DFT results

Formula; Space group; Method; First-step mass gain due to S uptake [%]
tetragonal nickel palladium arsenide NiPdAs; #129; r²SCAN; 4.5
monoclinic Co4As11Te; #8; r²SCAN; 1.3
tetragonal intermetallic Ni5Pd3; #123; r²SCAN; 14.0
B20 CoGe; -; r²SCAN; 32.5
orthorhombic manganese iron silicide Mn5Fe5Si6; #38; r²SCAN; 22.2